Within PBE+D3(BJ), a free-standing 2D crystal of ordered Hf$_{0.5}$Ti$_{0.5}$Se$_2$ (C2/m) (thickness of 3 layers) is found to have a mean distance to the closest neighbouring atom of 2.583 angstrom, a geometric thickness (center to center of the outermost atoms) of 15.22 angstrom and an average layer-to-layer distance of 6.008 angstrom.

A sheet of gamma-GaSe (R3m) (1 layer) was studied in r²SCAN+D3(BJ), where its energy of cleavage equals 0.26 J/m^2.

MgAg3 (I4/mmm) was studied in PBEsol, where its cell parameter a equals 4.079 angstrom and its cell length c equals 8.145 angstrom.

Within r²SCAN, PtPd5Si3 (Amm2) is found to have a DOS within ~0.2 eV of E$_F$ of 0.196 states/eV per atom.

Iodine on the selenium site in a sheet of SnSeTe (doped with 25% iodine) was studied in PBE, where its DOS within ~0.4 eV of E$_F$ equals 0.324 states/eV per atom.

Within PW91, SnSi$_5$ (P$\bar{3}$m1) is found to have a DOS within ~0.4 eV of E$_F$ of 0.098 states/eV per atom.

Within PBE+D3(BJ), a free-standing 2D crystal of gamma-InSe (number of layers: 1) is found to have an E$_{vac}$ − E$_{VBM}$ of 5.99 eV.

The (110) surface of AlTaO4 (I41md) (6.9 Å film) was studied in PBE, where its E$_{vac}$ − E$_{VBM}$ equals 7.96 eV.

A (0001) film of TaSi2 (about 9 Å thick) was studied in PBE, where its DOS within ~0.2 eV of E$_F$ equals 0.798 states/eV per atom.

A free-standing 2D crystal of ZrSnS$_4$ (C2/m) (number of layers: 1) was studied in LAK (remark: doubtful: it includes the strain energy of another functional's geometry), where its ΔE$_f$ equals -1.07 eV atom⁻¹.

The (10-10) surface of NiPt (R-3m) (3.9 Å film) was studied in PBE, where its work function Φ equals 5.22 eV.

B1 InN(001) surface (d$_{slab}$ = 4.7 Å) was studied in SevenNet-l3i5 (machine-learned potential), where its γ$_{surf}$ equals 0.63 J/m^2.

Within GFN1-xTB (tight binding), ordered Sn$_{0.125}$Si$_{0.375}$Ge$_{0.5}$ (I$\bar{4}$2m) is found to have a V/N of 24.0 Å³ per atom.

Within LDA, As substituting for Se (site 2 of 3) in In2Ga2SSe3 (P3m1) (8.33% As) (remark: doubtful: the moment doesn't fit the electron count, so bands are partly filled on this k-mesh) is found to have a total spin magnetic moment of the cell of 0.556 Bohr magnetons and a highest spin moment of any atom of 0.047 Bohr magnetons.

ordered Sn$_{0.25}$Si$_{0.75}$ (Pmma) was studied in PBE, where its V/N equals 23.8 Å³ per atom.

Within PBE, Ta$_2$O$_5$ (Cmmm) is found to have a ΔE$_f$ of -2.85 eV atom⁻¹. In experiments on Ta2O5 (orthorhombic), the formation enthalpy is -3.032 eV/atom.

The (11-20) surface of Tl3Br2I (P-6m2) (9.1 Å film) was studied in PBEsol, where its calculated energy band gap equals 2.24 eV.

Within PBEsol, Ag$_3$Al$_4$(100) surface (C2/m) (d$_{slab}$ = 5.7 Å) is found to have a mean distance to the closest neighbouring atom of 2.693 angstrom, a vertical distance between the film's topmost and bottommost nuclei of 4.733 angstrom and a closest atom–atom distance of 2.655 angstrom.

Within optB86b-vdW, a (001) film of CoAl6 (about 13 Å thick) is found to have a DOS within ~0.2 eV of E$_F$ of 0.444 states/eV per atom.

The (100) surface of BaCuNiAs2 (I-4m2) (4.2 Å film) was studied in PBE, where its DOS within ~0.2 eV of E$_F$ equals 0.600 states/eV per atom.

B substituting for C (next to 3 Si and 1 Ti) in TiSiC2 (P3m1) (6.25% B) was studied in r²SCAN, where its total spin magnetic moment of the cell equals 0.999 Bohr magnetons and its highest spin moment of any atom equals 0.323 Bohr magnetons.

Aluminum on the chromium site in a sheet of GeCrTe$_3$ (1-in-6 replacement) was studied in rSCAN, where its E$_{vac}$ − E$_{VBM}$ equals 5.22 eV.

Within PBEsol, the (11-20) surface of ZnSiN2 (R-3m) (7.1 Å film) is found to have a CBM depth below vacuum of 4.34 eV.

BeZn$_2$S$_3$(11$\bar{2}$0) surface (P3m1) (d$_{slab}$ = 7.3 Å) was studied in HSE06@PBE, where its E$_{vac}$ − E$_{VBM}$ equals 7.00 eV.